Simulation summary

compound; space group; system; theory; remark; result; experimental value
ZnGa₃ON₃; P3m1, trigonal; -; HSE06 with spin-orbit coupling where it matters, at 300 K; -; m*_DOS,e (HSE06) 0.22 m_e; -
CdZn₃Sb₈; C2, monoclinic; temperature: 900, bands: hse06, carriers: electrons, doping: 19; strained cells' levels (r²SCAN, without spin-orbit coupling); -; electron deformation potential 1.6 eV; -
TlYTe4; P4/nmm; -; r²SCAN+rVV10; -; K0 44 GPa; -
Ba5Hf2W2O15; P-3m1; -; DFT (r2SCAN); -; K0 128 GPa; -
AlGeSe; R-3m, rhombohedral; temperature: 300; Boltzmann equation in r²SCAN+D4; -; "directionally averaged lattice thermal conductivity κL at room temperature from the r2SCAN phonon BTE 21.31 W/m-K; smallest principal value of the lattice thermal conductivity tensor at room temperature from r²SCAN with van der Waals interactions 1.85 W/m-K; κph anisotropy ratio (max/min, 300 K, r2SCAN-BTE) 16.73; mean phonon Γ/ω (r2SCAN+vdW, 300 K) 0.6 %; off-diagonal fraction κOD/κL at room temperature (BTE, r2SCAN) 0.00 %"; -
SbAsTe2Se; R3m; (11-20) surface; r²SCAN+rVV10; -; surface energy γ 0.47 J/m²; -
indium sesquiselenide (In₂Se₃); Cm, monoclinic; carriers: both; hybrid DFT (HSE06); -; "smallest vertical energy difference, up to 5 eV, between the electron band and the next band near the conduction band edge in HSE06 0.08 eV; smallest eigenvalue of the HSE06 hole effective mass tensor 0.34 m_e; largest eigenvalue of the HSE06 hole effective mass tensor 4.04 m_e; assured HSE06 hole DOS effective mass 2.21 m_e; hole Fermi surface complexity factor (HSE06) 5.3; assured hole Fermi surface complexity factor (HSE06) 4.9"; -
Ca₆AgIn₂; P4₂/mnm, tetragonal; -; anisotropic Eliashberg theory in r²SCAN; -; Tc (anisotropic Eliashberg, r2SCAN, any SOC correction included) 0.0 K; -
Te₈S; C2, monoclinic; -; hybrid DFT (HSE06); -; theoretical electronic band gap 1.24 eV; -
YCuZnAs₂; P3m1, trigonal; -; DFT (r2SCAN); -; lattice thermal conductivity along the most conductive direction at room temperature (BTE, r2SCAN) 4.14 W/m-K; -
Sn₃W₄S₁₄; P312, trigonal; no spin; HSE06+D3; -; volume per atom 19.9 A^3/atom; -
HgGa₂Te₂; R-3m, rhombohedral; -; r²SCAN+D4; -; "rigidity modulus 8 GPa; Young modulus 23 GPa"; -
Lu₅Y₅Ni₄Pt₄Au₂Sn₂Bi₄Sb₄; I-4, tetragonal; -; DFT (r2SCAN); -; volume per atom 23.1 A^3/atom; -
MgZrSb; Pnma, orthorhombic; -; DFT (r2SCAN); -; "density ρ 5.55 g/cc; decomposition energy (negative if stable) 246 meV per atom; E_coh 3.70 eV per atom; density of states at the Fermi level 0.42 per eV per atom"; -
In2MoO6; P321; -; DFT (r2SCAN); -; ΔEf -1.92 eV per atom; -
Ga2Se5; Pnn2; -; r²SCAN+rVV10; -; theoretical electronic band gap 1.39 eV; -
VWO₄; Pnc2, orthorhombic; -; r²SCAN+U; -; volume per atom 10.8 A^3/atom; -
Na₂Zn₄W₄SiO₁₆F₆; P-1, triclinic; -; r²SCANh; -; "theoretical smallest direct band-gap energy Eg,dir 4.48 eV; theoretical band gap with SOC 4.34 eV; density ρ 6.38 g/cc; decomposition energy (negative if stable) 34 meV per atom"; -
Mg₃B₂O₂; R-3m, rhombohedral; -; rev-vdW-DF2; -; ΔEf -1.66 eV per atom; -
B2 LaIn; -; spin-orbit: if heavy; r²SCAN with the coupling to phonons; -; r2SCAN electronic specific heat coefficient γ, including any spin-orbit correction 2.45 mJ/(mol K²); -
Ag₆SiO₄(SO₄); I4₁/amd, tetragonal; (100) surface; r²SCAN+rVV10; -; surface energy γ 0.73 J/m²; -
In₂GeS; I-42d, tetragonal; -; Boltzmann equation in r²SCAN+rVV10; -; "off-diagonal fraction κOD/κL at room temperature (BTE, r2SCAN) 1.48 %; κph anisotropy ratio (max/min, 300 K, r2SCAN-BTE) 1.08; smallest principal value of the lattice thermal conductivity tensor at room temperature from the Boltzmann transport equation with r²SCAN 7.91 W/m-K; r2SCAN Boltzmann-equation mean phonon linewidth relative to frequency at room temperature 0.88 %; r²SCAN+rVV10 κl,avg at room temperature 8.34 W/m-K"; -
kesterite Ag₂ZnSnTe₄; -; -; hybrid DFT (HSE06); -; theoretical smallest direct band-gap energy Eg,dir 0.85 eV; -
gallium monoarsenide (GaAs); -; (331) surface; r²SCAN+rVV10; may be polar; surface energy γ 1.13 J/m²; GaAs (zinc-blende, F-43m): surface energy 0.86 J/m² ((110) face)
KCu₂ScB₂S₆; P6₃/m, hexagonal; -; hybrid DFT (HSE06); -; "high-frequency dielectric constant 4.58; lowest optical phonon frequency ω_opt(Γ) 18 1/cm; wavenumber of the highest vibrational mode at the Brillouin zone center with TO–LO splitting 886 1/cm"; -
Sc₃CoGa₁₁; P4/mmm, tetragonal; spin-orbit: if heavy; DFT (r2SCAN); -; 300 K resistivity of 8-nm-wide square nanowires from r2SCAN, corrected for spin-orbit interaction where applicable 25.4 μΩ-cm; -
Tm2ZrO5; Cmcm; -; r²SCAN0; 4f levels left out; theoretical electronic band gap 6.94 eV; -
Lu3B3N; P-3m1; (0001) surface; DFT (r2SCAN); -; work function Φ 4.25 eV; -
Mg₅Al₇O₁₆; P2/m, monoclinic; -; DFT (r2SCAN); -; theoretical electronic band gap 0.00 eV; -
Ti₆NbCN₆; R3m, rhombohedral; -; isotropic Eliashberg theory in PBEsol; -; isotropic Migdal–Eliashberg critical temperature 10.7 K; -
MgSn2O5; Cmcm; wavelength: 266, thickness: 1000, diameter: 30, bias: 2, gap: HSE06, bands: semilocal; HSE06, with r²SCAN's spin-orbit correction; -; theoretical absorber energy bandgap (Eg) in the photodiode 3.68 eV; -
Pt₂Al₃O₆H; P-3m1, trigonal; -; r²SCAN+D4; -; "density ρ 8.38 g/cc; decomposition energy (negative if stable) 14 meV per atom; density of states at the Fermi level 0.08 per eV per atom"; -